{"compound": "amorphous SiO2 with 1.4 free OH per nm²", "system": "etch step (*O)3SiF + HF(g) → (*O)2SiF2 + *OH (HF breaking the Si-O back bond, with a neighbouring group of the surface as the proton's relay), at the Si that starts bonded to F at 1.58, O at 1.62, O at 1.64 and O at 1.66 Å, whose 1.62 Å bond breaks, 1.45 nm² cell", "method": "transition-state theory on r²SCAN+rVV10", "remark": "this method missed its lab check on barriers; one patch of a glass that a learned potential made; one site of one small amorphous model; the surface is metastable, as it has a lower form", "log10 reaction rate (s⁻¹ per free site, from gas, 1 Torr, 25 °C)": -15.8, "log10 reaction rate (s⁻¹ per free site, from gas, 1 Torr, 250 °C)": -8.0, "log10 reaction rate (s⁻¹ per free site, from gas, 1 Torr, 600 °C)": -3.7, "common logarithm of the rate coefficient in s⁻¹ for crossing the barrier from the adsorbed state at 25 °C": -13.0, "common logarithm of the rate coefficient in s⁻¹ for crossing the barrier from the adsorbed state at 250 °C": -2.3, "common logarithm of the rate coefficient in s⁻¹ for crossing the barrier from the adsorbed state at 600 °C": 3.3}
{"compound": "indium gallium zinc oxide (InGaZnO4)", "space_group": "P2/m", "system": "complex formed by Li at the Zn position and a H interstitial defect (Li_Zn–H_i), Ga and Zn ordered in rows, charge 0, C1 symmetry, atom: the defect's H, with 1 O and 1 Li as neighbours", "method": "r²SCAN", "on-site force constant along the stiffest axis (all other atoms fixed) [eV/Å²]": 32.1, "second-largest eigenvalue of the single-atom Hessian (all other atoms frozen) [eV/Å²]": 5.29, "smallest eigenvalue of the on-site force-constant matrix with all other atoms held fixed [eV/Å²]": 3.82, "harmonic ZPE(H) − ZPE(D) [meV]": 91}
{"compound": "bare Co(0001)", "system": "surface Co atom (bonded to 9 Co, and to N and 3 Si of the adsorbate; level with the adsorbate-free surface's top heavy atom) beside reacted trisilylamine (split into H8NSi3 (on Co) and H (on Co)), coverage 1.19 per nm²", "method": "r²SCAN ΔSCF on r²SCAN+rVV10 geometries", "remark": "its lab check passed, but had no case like this; other products may be lower; about the mean of a spin-split line", "Co 2p3/2 core-level shift with respect to the substrate line [eV]": 0.06, "Co 2p3/2 core-level shift excluding final-state screening, relative to the same line of the substrate [eV]": 0.02, "Co 2p3/2 XPS shift due to final-state effects, measured from the substrate's own peak [eV]": 0.04}
{"compound": "clean AlN(10-10)", "system": "surface Al atom (bonded to 3 N, and to O of the adsorbate; 0.1 Å above the adsorbate-free surface's top heavy atom) beside reacted iPrOH (split into C3H7O (on Al) and H (on N)), coverage 1.08 per nm²", "method": "r²SCAN ΔSCF on r²SCAN+rVV10 geometries", "remark": "its lab check passed, but had no case like this; its calibration, in a metal, may not carry over; other products may be lower", "Al 2p3/2 core-electron binding energy (CEBE) from the adsorbate-free substrate's vacuum level on a scale anchored to one measured line [eV]": 77.89}